F-precovered Ir(111) (13.6 F per nm²) with adsorbed NHNH, lateral cell area: 1.03 nm²; rev-vdW-DF2 (remark: this method missed its lab check on clean surfaces); E_ads (negative if bound): -3.45 eV; adsorption energy difference from the bare surface (positive if weaker): -1.29 eV
BuSH adsorbed on 4H-SiC(0001), with one OH on each top Si atom, intact molecule, surface coverage 1.02 nm^-2; rev-vdW-DF2//r2SCAN+rVV10 (remark: not checked against measurements; an idealized termination); adsorption energy E_ads (negative = exothermic): -0.46 eV
GaMe3 adsorbed on a free monolayer of MoS2, with one top S in 16 missing, intact molecule, surface coverage 0.72 nm^-2; HSE06-D3//r2SCAN+rVV10 (remark: not checked against measurements); adsorption energy E_ads (negative = exothermic): -0.82 eV
C₂H₂ on the Ni/Si-terminated NiSi(111) surface at an initial Si adatom coverage of 13.0 nm⁻², lateral cell area: 1.16 nm²; r2SCAN+rVV10//rev-vdW-DF2 (remark: the same calculation in rev-vdW-DF2 missed its lab check on clean surfaces); E_ads (negative if bound): -2.83 eV; adsorption energy difference from the bare surface (positive if weaker): 0.35 eV
B₂H₆ on Si(100)(2×1) with a single NH₂ and a single H on each dimer, the NH₂ groups aligned on one side of the row, intact molecule, surface coverage 0.85 nm^-2; ωB97M-V//r2SCAN+rVV10 (remark: not checked against measurements); adsorption energy E_ads (negative = exothermic): -0.25 eV
atomic H adsorbed on α-cristobalite SiO2(101) with 4.9 single silanols per nm², coverage 0.61 per nm²; rev-vdW-DF2//r2SCAN+rVV10 (remark: the same calculation in r2SCAN+rVV10 missed its lab check); adsorption energy E_ads (negative = exothermic): -0.07 eV; adsorption energy per half H₂ molecule consumed, free H₂ as reference: 2.36 eV
Al(CH3)2Cl adsorbed on Al-terminated θ-CuAl2(001) precovered with 15.7 Al per nm², lateral cell area: 1.46 nm²; rev-vdW-DF2 (remark: this method missed its lab check on clean surfaces); E_ads (negative if bound): -1.19 eV; adsorption energy difference from the bare surface (positive if weaker): 0.14 eV
SF6 adsorbed on amorphous Si3N4 with 4.3 NH2 and 4.3 NH per nm², coverage 0.86 per nm², intact; r2SCAN+rVV10 (remark: not checked against measurements; one small patch, and a learned potential made the glass; the surface is metastable, as it has a lower form); adsorption energy E_ads (negative = exothermic): -0.31 eV
N₂ adsorbate on hexagonal La₂O₃(0001) bearing 10.0 OH per nm² from hydroxylation, intact molecule, surface coverage 0.83 nm^-2; ωB97M-V//r2SCAN+rVV10 (remark: not checked against measurements; one of several forms of this termination; the surface is metastable, as it has a lower form); adsorption energy E_ads (negative = exothermic): -0.20 eV
adsorbed SiH₃OH on Mo(110); r2SCAN+rVV10//rev-vdW-DF2 (remark: the same calculation in rev-vdW-DF2 missed its lab check; some starts fell apart, so it may be short-lived); E_ads (negative if bound): -2.93 eV; formation energy relative to H₂O(g), SiH₄(g) and H₂(g): -3.61 eV
Si₂Cl₆ on an a-Al₂O₃ slab with a surface density of 7.2 F per nm², intact molecule, surface coverage 0.90 nm^-2; r2SCAN+rVV10 (remark: not checked against measurements; one small patch, and a learned potential made the glass; the surface is metastable, as it has a lower form); adsorption energy E_ads (negative = exothermic): -0.78 eV
AlH₃(N(CH₃)₃) adsorbate on Cu(111); RPBE//rev-vdW-DF2 (remark: the same calculation in rev-vdW-DF2 missed its lab check); E_ads (negative if bound): -0.54 eV; energy of formation from Al(s), CH₄(g), NH₃(g) and H₂(g): 2.83 eV
Al/Co-terminated CoAl(110) with adsorbed C₂H₆; RPBE//rev-vdW-DF2 (remark: the same calculation in rev-vdW-DF2 missed its lab check); E_ads (negative if bound): 0.13 eV; reaction energy of formation from gaseous CH₄ and gaseous H₂: 0.95 eV
SiCl₄ on clean anatase TiO₂(101), intact molecule, surface coverage 0.86 nm^-2; RPA@PBEsol//r2SCAN+rVV10 (remark: not checked against measurements; at best metastable, as a reacted form is lower in r2SCAN+rVV10); adsorption energy E_ads (negative = exothermic): -0.51 eV
ZnEt2 adsorbed on hydroxylated monoclinic HfO2(-111), with 2.3 terminal OH and 2.3 bridging OH per nm², intact molecule, surface coverage 0.76 nm^-2; HSE06-D3//r2SCAN+rVV10 (remark: not checked against measurements); adsorption energy E_ads (negative = exothermic): -1.62 eV
SiI3N(C(CH3)(NCH(CH3)2))(CH(CH3)2) adsorbed on Ni-terminated δ-Ni2Si(100) (axes b < a < c); optB88-vdW//rev-vdW-DF2 (remark: the same calculation in rev-vdW-DF2 missed its lab check; a lower, chelated state may have been missed); E_ads (negative if bound): -2.08 eV; formation energy, gas references CH₄, NH₃, SiH₄, HI and H₂: 1.83 eV
SiH2(NHtBu)2 adsorbed on bare monoclinic ZrO2(-111), coverage 0.75 per nm², intact; HSE06-D3//r2SCAN+rVV10 (remark: not checked against measurements); adsorption energy E_ads (negative = exothermic): -2.76 eV
SiH3Cl adsorbed on Ru(0001), with a quarter layer of O in hcp hollows (2×2), coverage 0.99 per nm², intact; rev-vdW-DF2 (remark: not checked against measurements; at best metastable, as a reacted form is lower in r2SCAN+rVV10); adsorption energy E_ads (negative = exothermic): -0.68 eV
H adatom on clean In₀.₅Ga₀.₅As(110), adsorbate density 0.69 nm^-2; RPBE-D3//r2SCAN+rVV10 (remark: the same calculation in r2SCAN+rVV10 missed its lab check; the alloy is an ordered stand-in); adsorption energy E_ads (negative = exothermic): -1.81 eV; adsorption energy per half H₂ molecule consumed, free H₂ as reference: 0.48 eV
Al(CH₃CH(CH₂)CH₃)I2 adsorbate on Al₃Sc(111) with mixed Al/Sc termination; optB88-vdW//rev-vdW-DF2 (remark: the same calculation in rev-vdW-DF2 missed its lab check; some starts fell apart, so it may be short-lived); E_ads (negative if bound): -2.49 eV; energy of formation from Al(s), CH₄(g), HI(g) and H₂(g): -2.11 eV
atomic Cl adsorbed on bare NiO(100), coverage 0.73 per nm²; RPBE-D3//r2SCAN+rVV10 (remark: not checked against measurements; no Hubbard U); adsorption energy E_ads (negative = exothermic): -2.57 eV; adsorption energy per half Cl₂ molecule consumed, free Cl₂ as reference: -1.27 eV
adsorbed BH₂N(CH₃)₂ on W(110); RPBE//rev-vdW-DF2 (remark: the same calculation in rev-vdW-DF2 missed its lab check); E_ads (negative if bound): -1.59 eV; formation energy referenced to gas-phase BH₃, NH₃, CH₄ and H₂: -0.88 eV
SiHI3 adsorbed on Si-terminated Mo3Si(110); rev-vdW-DF2 (remark: this method missed its lab check); E_ads (negative if bound): -2.30 eV; formation energy relative to HI(g), SiH₄(g) and H₂(g): -4.31 eV
atomic H adsorbed on diamond(111), with one H on each top C atom, adsorbate density 1.14 nm^-2; HSE06-D3//r2SCAN+rVV10 (remark: not checked against measurements); adsorption energy E_ads (negative = exothermic): 0.01 eV; adsorption energy per half H₂ molecule consumed, free H₂ as reference: 2.28 eV